Na₂BH₄ in P2₁/m / DFT (r2SCAN) / magnetization M: 0.00 μB per atom
DyMgIn in P6̄2m / DFT (r2SCAN) (remark: 4f moments left out) / magnetization M: 0.00 μB per atom